First-principles data

At the HSE06 level, an Al3≡N• dangling bond near the Al₂O₃/Al₀.₂₅Ga₀.₇₅N(0001) interface (1.3 Å from the Al₂O₃/N-face Al₀.₂₅Ga₀.₇₅N(0001̄) interface (interface 2), on the Al₀.₂₅Ga₀.₇₅N side) (remark: one site in one model; this method failed its lab check on Si and SiC) shows a vertical level above valence band of Al0.25Ga0.75N (charge 0 to -1) of 2.43 eV, a relaxation energy after the vertical transition (charge 0 to -1) of 0.92 eV, a vertical level above valence band of Al0.25Ga0.75N (charge -1 to 0) of 0.64 eV, a relaxation energy after the vertical transition (charge -1 to 0) of 0.86 eV and a mass-weighted displacement ΔQ between the charge states (0/-1) of 1.4 amu^½ Å. At the HSE06 level, baddeleyite-type (P21/c) Hf₀.₅Zr₀.₅O₂ with Y substituting 6.25% of the cations, dopant-compensating vacancies on 1.56% of the O sites and additional uncompensated vacancies on 1.56% of the O sites (fully relaxed Hf₁₅Zr₁₅Y₂O₆₂ supercell, one special quasi-random structure) (remark: not checked against measurements; only r2SCAN+rVV10 found the lowest electronic state) shows a shortest edge of the pseudocubic cell of 5.161 Å, a middle edge of the pseudocubic cell of 5.197 Å and a longest edge of the pseudocubic cell of 5.325 Å.